First-principles data

| Crystal | Case | Method | Remark | C_Q(⁷¹Ga) [MHz] |
|---|---|---|---|---|
| amorphous phase of InGaZnO4 (3 K/ps quench) | Ga atom (bonded to 4 O; 2.73 Å from the defect) at interstitial H (charge -1; as H on metal; nearest metals Zn at 1.8 Å, In at 2.0 Å, In at 2.4 Å, Ga at 2.7 Å and Ga at 2.7 Å) | LAK on r2SCAN geometries | such values missed their lab check; a learned potential made the glass; usually not the lowest form at this charge | 10.3 |